Formula	Case	Method	Remark	log10 k (Eyring, per bond, k in s⁻¹, 80 °C, 1 M etchant)
oxidative reaction of CH3C(O)OOH with the Si–H bond of SiH2(SiH3)–H (a molecular model of silicon) in aqueous medium	oxidation by a one-step mechanism, 1 mol dm⁻³ etchant, 3 explicit water molecules added	r2SCAN-D4/SMD//B3LYP-D4	this method missed its lab check; the change with temperature is unreliable; another saddle is lower in this method	-2.5
cleavage of the Ge–Si bond by HF in water for the GeH2(SiH3)-SiH3 cluster model of SiGe	direct reaction in 1 M etchant without forming an adduct, 4 extra explicit solvent waters	ωB97M-V/C-PCM//B3LYP-D4	this method missed its lab check; the change with temperature is unreliable; ωB97M-V's barriers for Ge and SiGe are far above those from measured etch rates	-15.4